{"formula": "orthorhombic Co5Fe8Pd3", "sg": "Cmm2, no. 35", "xc": "GGA-PBE", "longest Fe bond length in the first coordination shell [Å]": 3.049}
{"formula": "orthorhombic CoFe2", "sg": "Fmmm, no. 69", "case": "biaxial ε_∥ = -1%, (001) plane", "xc": "GGA-PBE", "longest Fe bond length in the first coordination shell [Å]": 2.482, "ε_zz (z normal to the (001) plane) [%]": 0.675}